* MnPtO4 in P21212: r²SCAN+U energy relative to competing phases 32 meV atom⁻¹